Simulation summary

FeCoF4 (Cmmm), uniaxially strained by -0.8% along [010] by DFT-PBE -> maximum first-shell bond length around iron 2.109 Å